Task: estimate the HISS result for a regular O atom near the interface of amorphous Al2O3 on bixbyite In2O3(001) (3.1 Å into the amorphous Al2O3 from interface 2, total charge +1, reaction: O-H → H on another O, sought towards the channel's middle) (remark: one path at one site in one model; may include a change elsewhere in the stack; not checked against measurements).
Answer: forward barrier 0.73 eV

Q: What does r2SCAN ΔSCF on r2SCAN+rVV10 geometries give for an Al atom (in C4H10Al; bonded to 2 C, and to Ge of the surface) of reacted AlEt3 (split into C4H10Al (on Ge) and C2H5 (on Si)) on Si0.5Ge0.5(100)-(2×1), with one H on each dimer atom (coverage 0.82 per nm²) (remark: not checked against measurements; one random arrangement of the alloy; other products may be lower)?
A: The core-level Al 2p3/2 binding-energy shift (relative to Al bonded to 3 C in gaseous AlEt3) is -0.99 eV, the initial-state part of the Al 2p3/2 shift (relative to Al bonded to 3 C in gaseous AlEt3) is 1.07 eV and the final-state (screening) part of the Al 2p3/2 shift (relative to Al bonded to 3 C in gaseous AlEt3) is -2.06 eV.

Task: estimate the r2SCAN with spin–orbit coupling + Boltzmann transport with a constant mean free path result for SrZnSb2 (Pnma, orthorhombic) (relaxed using the r2SCAN functional, b the shortest axis and a the longest) (remark: the same calculation in r2SCAN missed its lab check; without dispersion, so weakly bound layers or chains may lie too far apart; its Fermi surface is small, so slight doping could change this greatly).
Answer: apparent carrier density from the size of the mean Hall coefficient at 295 K 0.0258 ×10²² cm⁻³ and Hall mobility at 295 K per nm of mean free path 5.12 cm²/(V s)

Task: estimate the HSE06 result for w-GaN:Dy with Dy at 4.17% of cation sites (fully relaxed Ga46Dy2N48 supercell, one special quasi-random structure) (remark: not checked against measurements).
Answer: static permittivity perpendicular to c (at fixed strain) 9.53 and static permittivity along c (at fixed strain) 10.66

Task: estimate the PBE0-D3(BJ)/SMD//B3LYP-D4 with no outer waters result for the aqueous conversion of [Mn(C3H2O4)(H2O)4] (octahedral, sextet, ligand bound by 2 carboxyl O) to [Mn(C3H2O4)(H2O)5] (octahedral, sextet, ligand bound by 1 carboxyl O) (balanced by liquid water; ligand, in any protonation state: malonate) (remark: not checked against measurements).
Answer: standard Gibbs energy change at 25 °C 20.5 kJ/mol

Task: estimate the PBE0-D3(BJ)//ωB97X-D3(BJ) result for the gas-phase dissociative electron attachment e⁻ + dmp → (CH3)2NCH2CH2⁻ + CH2 (parent molecule: 3-dimethylaminopropyl radical) (remark: not checked against measurements).
Answer: thermochemical threshold energy at 0 K 4.09 eV

Task: estimate the r²SCAN result for a chromium atom occupying a titanium lattice site in anatase (TiO2) (lowest formation energy configuration for each q) (remark: not checked against measurements).
Answer: relaxation volume (charge +1, Fermi level at the valence band top) -1.3 Å³ and relaxation volume (charge +1, Fermi level at the conduction band bottom) -1.8 Å³

Task: estimate the r2SCAN+rVV10//rev-vdW-DF2 result for Mo(111): cyclo[C(CC)CHCHCHCHCH]* → cyclo[C(CC)CCHCHCHCH]* + H* (remark: not checked against measurements).
Answer: reaction energy (each species adsorbed separately) -0.38 eV

Task: estimate the r2SCAN-D4//ωB97X-D3(BJ) result for Cl-atom loss on electron ionization of gaseous CCl3I (products: CCl2I⁺ + Cl + 2 e⁻).
Answer: thermochemical threshold energy at 0 K 10.47 eV

Q: What does HSE06 ΔSCF on r2SCAN+rVV10 geometries give for a C atom (in a molecule with no bond to the surface; bonded to 2 C and Si) of intact adsorbed SiPh(OMe)3 on α-cristobalite SiO2(101) surface with 4.9 single silanol groups per nm² (adsorption density 0.61 nm⁻²) (remark: not checked against measurements)?
A: The core-level C 1s binding-energy shift (relative to C bonded to 2 C and Si in gaseous SiPh(OMe)3) is 0.78 eV.

Q: What does r²SCAN give for C on Si's site next to N on C's site in 4H-SiC (P63mc) (4H polytype, charge +1, Cs symmetry, local vibrational mode: the 3rd highest of 3, mostly of atoms other than the defect's C and N, in a phonon gap)?
A: The share of the mode's kinetic energy (on a C 1.54 Å from the defect's C) is 0.39, the share of the mode's kinetic energy (on a C 1.53 Å from the defect's C, the higher in share of 2 such) is 0.27 and the share of the mode's kinetic energy (on a C 1.53 Å from the defect's C, the lower in share of 2 such) is 0.03.

Q: What does optB88-vdW//rev-vdW-DF2 give for P atom adsorbed on IrSi(011), Si-terminated, in the setting with b < a < c (remark: the same calculation in rev-vdW-DF2 missed its lab check)?
A: The formation energy (against PH3(g) and H2(g)) is -0.62 eV.

Task: estimate the RPBE on r2SCAN geometries result for glide by [010] on the (201) slip plane of Cu3Ge (Pmmn, orthorhombic) (slip between neighbouring atomic layers 1.47 Å apart, cell setting with b < c < a) (remark: not checked against measurements).
Answer: unstable stacking fault energy (relaxed only along the normal) 957 mJ/m²

Q: What does HSE06 give for substitutional indium in Si (lowest formation energy configuration for each q)?
A: The change in formation energy at a hydrostatic volume change of -1.5% (charge 0) is 111 meV, the change in formation energy at a hydrostatic volume change of +1.5% (charge 0) is -109 meV, the change in formation energy at -2% biaxial strain in the (001) plane in the most favourable orientation (charge 0) is 104 meV, the change in formation energy at +2% biaxial strain in the (001) plane in the most favourable orientation (charge 0) is -262 meV, the change in formation energy at -1% strain under uniaxial stress along [110] in the most favourable orientation (charge 0) is -8 meV and the change in formation energy at +1% strain under uniaxial stress along [110] in the most favourable orientation (charge 0) is -68 meV.

Task: estimate the PBE0-D3(BJ)/SMD//B3LYP-D4 with 12 explicit outer waters result for the aqueous equilibrium [Cu(H2O)4]⁺ + C2H4N4 ⇌ [Cu(C2H4N4)(H2O)2]⁺ + 2 H2O (ligand, in any protonation state: 3-amino-1,2,4-triazole) (remark: the same calculation in ωB97M-V/SMD missed its lab check; the method's mean absolute error on like measurements is 2.2 log units; a structure keeps a stray imaginary mode).
Answer: log10 of the binding constant at 25 °C 5.3

Task: estimate the r2SCAN+rVV10 with HSE06 band edges result for a silicon atom occupying a zinc lattice site in ZnTe (best-case growth conditions for incorporation, μ_Si = 0 eV and μ_Zn = -0.91 eV with the elemental standard states as zero) (remark: the defect may not keep this charge in a larger cell; not checked against measurements).
Answer: formation energy with Fermi level at valence band top (charge -3) 8.77 eV

Q: What does r²SCAN give for an O atom (bonded to 1 Ga and 3 Zn at 1.91 to 2.07 Å) in a-InGaZnO (In:Ga:Zn = 1:3:6) (sample 2, generated by quenching, no defect introduced) (remark: such values missed their lab check; a learned potential made the glass)?
A: The quadrupole coupling C_Q of ¹⁷O is -2.61 MHz and the field-gradient asymmetry η is 0.86.

Task: estimate the PBE0-D3(BJ) result for the gas-phase reaction Cu(acac)(PF3) → Cu(acac) + PF3 (acac: acetylacetonato) (remark: this method missed its lab check).
Answer: bond dissociation enthalpy at 298 K 141.9 kJ/mol and reaction entropy at 298 K and 1 bar 148 J/(mol K)

Task: estimate the r²SCAN result for the bound C–vacancy pair, with the vacancy on the Si site, in CoSi (P2_13, cubic) (nearest neighbors of C: 7 Co).
Answer: Bader charge of C -0.73 e and Bader volume of C 9.1 Å³

Task: estimate the transition-state theory with Eckart tunneling on ωB97M-V//ωB97X-D3(BJ) result for gas-phase ligand exchange between WCl6 and AlI3 to form WCl5I and AlClI2 (remark: not checked against measurements).
Answer: log10 of the reaction probability per collision (100 °C, high-pressure limit) -7.3, log10 of the reaction probability per collision (200 °C, high-pressure limit) -7.0, log10 of the reaction probability per collision (300 °C, high-pressure limit) -6.8 and log10 of the reaction probability per collision (400 °C, high-pressure limit) -6.6

Task: estimate the r2SCAN+rVV10//rev-vdW-DF2 result for the surface reaction Al(CH3)Cl2(a) → AlCl2(a) + CH3(a) over Al-terminated TiAl(110) (γ phase) (remark: this method puts whole depositions too far uphill; the slab's lower magnetic state isn't used).
Answer: reaction energy (each species adsorbed separately) 0.39 eV

Q: What does r2SCAN-D4//ωB97X-D3(BJ) give for the gas-phase dissociative ionization e⁻ + AlMe(SiMe3) → AlMe + SiMe3⁺ + 2 e⁻ (remark: not checked against measurements)?
A: The thermochemical threshold energy at 0 K is 7.85 eV.

Task: estimate the rev-vdW-DF2//r2SCAN+rVV10 result for the reaction OH(surface) + HF(g) → F(surface) + H2O(g) on hydroxylated monoclinic HfO2(001), with 7.6 bridging OH per nm², after replacing 1.9 OH per nm² by F (A = 1.05 nm² per surface cell) (remark: not checked against measurements).
Answer: mean reaction energy (from zero up to this coverage) -0.43 eV and mean reaction energy (from 0.9 per nm² up to this coverage) -0.43 eV

Q: What does r2SCAN + T-matrix give for an iron interstitial in cubic diamond (C) (charge state -1, 1 unpaired electron) (remark: not checked against measurements; leaves out scattering by the defect's spin or reorientation; rough, as its spin state depends on the k-points)?
A: The resonant phonon-scattering frequency is 4.1 THz.